First-principles data

cubic aluminum arsenide (F4̄3m), under hydrostatic tension by RPBE (remark: not checked against measurements) → ideal hydrostatic tensile strength (first maximum of the true stress) 10.1 GPa, average engineering linear strain at the stress maximum 14 %